At the PET-MAD-S 1.6+D3(BJ) (machine-learned potential) level, LuAl3O6 in #146 (+1.6% [1-100] uniaxial strain) shows an E_strain of 2.288 meV/atom and a uniaxial stress σ (positive in tension) of 4.788 GPa.
According to GGA-PBE, Hf2ZrNbO8 in #25 (+2% (001) biaxial strain, out-of-plane dimension fixed) has an E_strain of 15.22 meV/atom and a mean in-plane stress σ∥ (positive = tensile) of 10.83 GPa.
At the Buckingham (force field) level, anatase TiO2 ((110) in-plane biaxial strain of +0.5%) shows an E_strain of 0.354 meV/atom and a mean in-plane stress σ∥ (positive = tensile) of 1.002 GPa.
At the MACE-MPA-0 (machine-learned potential) level, Zr2Rh2BiSb in #160 (+1.5% uniaxial deformation along [0001], cell otherwise fixed) shows an E_strain of 3.343 meV/atom and a uniaxial stress σ (positive in tension) of 3.254 GPa.
At the PBE+D3(BJ) level, WSSe in #164 ((0001) in-plane biaxial strain of -2%) shows an E_strain of 13.36 meV/atom and a mean in-plane stress σ∥ (positive = tensile) of -5.782 GPa.
According to Stillinger-Weber (force field), Cd6S3Se2Te in #156 ((0001) in-plane biaxial strain of -1.5%) has an E_strain of 4.513 meV/atom and a mean in-plane stress σ∥ (positive = tensile) of -1.834 GPa.
At the r²SCAN level, MgCdHg3ZnTe6 in P1 (+2.4% uniaxial strain along [010]) shows an E_strain of 2.438 meV/atom and a uniaxial stress σ (positive in tension) of 0.999 GPa.
At the PET-OMAD-S (machine-learned potential) level, Hf3Zr2TiN6 in #12 (+2.4% [001] uniaxial strain) shows an E_strain of 6.255 meV/atom and a uniaxial stress σ (positive in tension) of 7.502 GPa.
At the GGA-PBEsol level, a 2D sheet of WTe2 (in-plane εxx = εyy = +1.6%) shows an E_strain of 5.890 meV/atom and an average in-plane stress σ2D (+ tensile, − compressive) of 1.677 N/m.
According to PET-OMat-S (machine-learned potential), InGa3Al2P2As4 in #1 (-1% [100] uniaxial strain) has an E_strain of 0.805 meV/atom and a uniaxial stress σ (positive in tension) of -1.040 GPa.
At the PET-OMAD-S (machine-learned potential) level, Ba2BiTaO6 in Pmm2 (+4.5% biaxial strain in the (100) plane) shows an E_strain of 21.29 meV/atom and a mean in-plane stress σ∥ (positive = tensile) of 4.266 GPa.
According to GGA-PBE, In5P4As in #119 (+1.5% (001) biaxial strain, out-of-plane dimension fixed) has an E_strain of 4.597 meV/atom and a mean in-plane stress σ∥ (positive = tensile) of 1.772 GPa.
According to PET-MAD-S 1.6 (machine-learned potential), a 2D sheet of Mo2ReS5Se (+2% uniaxial strain along the shortest lattice vector, other dimensions fixed) has an E_strain of 4.467 meV/atom and a uniaxial membrane stress (negative in compression) of 2.272 N/m.
At the rev-vdW-DF2 level, beta-SnSe in Cmcm (-3% uniaxial strain along [100]) shows an E_strain of 4.618 meV/atom and a uniaxial stress σ (positive in tension) of -1.812 GPa.
According to PET-OMat-S (machine-learned potential), tetragonal perovskite SrHfO3 (+2.25% uniaxial deformation along [100], cell otherwise fixed) has an E_strain of 5.424 meV/atom and a uniaxial stress σ (positive in tension) of 5.455 GPa.
According to PET-MAD-S 1.6+D3(BJ) (machine-learned potential), HfPtS4 in #10 (+1.5% [100] uniaxial strain) has an E_strain of 0.431 meV/atom and a uniaxial stress σ (positive in tension) of 0.434 GPa.
According to PBE+D3(BJ), CuPt-ordered In2PAs in R3m (+0.5% uniaxial strain along [0001]) has an E_strain of 0.198 meV/atom and a uniaxial stress σ (positive in tension) of 0.468 GPa.
According to revPBE, NaLiCr2F8 in #71 ((100) in-plane biaxial strain of +1.6%) (remark: doubtful: it includes the strain energy of another functional's geometry) has an E_strain of -3.831 meV/atom.
At the PET-OMat-S (machine-learned potential) level, Fe6PtNi in #123 (+1.5% uniaxial deformation along [110], cell otherwise fixed) (remark: doubtful: it relaxed to a cell whose proportions differ from the given one's by over 8%) shows an E_strain of 1.642 meV/atom and a uniaxial stress σ (positive in tension) of 2.798 GPa.
According to DFT-LDA, Si5Ge2Sn3 in Cm (+1% biaxial strain in the (001) plane) has an E_strain of 1.846 meV/atom and a mean in-plane stress σ∥ (positive = tensile) of 1.306 GPa.
According to GGA-PBE, scheelite-type AgTcO4 (+3% uniaxial deformation along [001], cell otherwise fixed) has an E_strain of 1.769 meV/atom and a uniaxial stress σ (positive in tension) of 1.205 GPa.
At the PET-OMat-S (machine-learned potential) level, Fe9Pt2Ge in #65 (-1% [100] uniaxial strain) shows an E_strain of 0.328 meV/atom and a uniaxial stress σ (positive in tension) of -0.875 GPa.
At the DFT-LDA level, GaAlN2 in #156 (strained +2.25% in shear between [11-20] and [1-100]) shows an E_strain of 2.015 meV/atom and a shear stress σs of 2.692 GPa.
At the GFN1-xTB (tight binding) level, GaAl3As4 in #10 ((100) in-plane biaxial strain of -1%) (remark: doubtful: it relaxed to a cell whose proportions differ from the given one's by over 8%) shows an E_strain of 1.755 meV/atom and a mean in-plane stress σ∥ (positive = tensile) of -1.518 GPa.